compound  symmetry  functional  lowest photon energy with direct absorption coefficient α_dir ≥ 1 μm⁻¹ [eV]  calculated offset of the absorption onset above the band gap [eV]  lowest photon energy with direct absorption coefficient α_dir ≥ 10 μm⁻¹ [eV]  α_dir(589 nm) [per μm]  ideal solar cell efficiency η (thickness L = 0.5 μm, direct absorption) [%]
LiMgCrF6  P-31c, No. 163  r2SCAN+U shifted to the HSE06 gap  6.08  0.11  8.28  0.00  0.0
MgIn2SnO6  R3, No. 146  r2SCAN shifted to the HSE06 gap  3.84  0.39  4.47  0.00  0.5
Sn(PO4)F  Pnma, No. 62  r2SCAN shifted to the HSE06 gap  5.87  0.90  6.73  0.00  0.0
Rb(O2)4F6  P-1, No. 2  r2SCAN+rVV10 shifted to the HSE06 gap  3.74  0.13  4.21  0.00  0.5
CaAl2Se4  P4/nbm, No. 125  r2SCAN+rVV10 shifted to the HSE06 gap  4.13  0.66  4.52  0.00  0.0
Al2O3  Cmc21, No. 36  r2SCAN shifted to the HSE06 gap  6.18  0.12  7.80  0.00  0.0
Na3Mn(BO3)(PO4)  P21/m  r2SCAN+U shifted to the HSE06 gap  3.67  0.03  4.50  0.00  0.4
KPbCr2F9  Pnma, No. 62  r2SCAN+U shifted to the HSE06 gap  5.61  0.15  6.65  0.00  0.0
La3CdAlS7  P63, No. 173  r2SCAN shifted to the HSE06 gap  3.63  0.29  3.90  0.00  1.0
Rb2KBiBr6  P21/c  r2SCAN shifted to the HSE06 gap + SOC  3.42  0.07  3.42  0.00  1.6
C24H35I2NO5  P1  r2SCAN+rVV10 shifted to the HSE06 gap  4.45  0.01  4.48  0.00  0.0
Mn6O7F5  Cm, No. 8  r2SCAN+U shifted to the HSE06 gap  3.00  0.02  3.49  0.00  4.4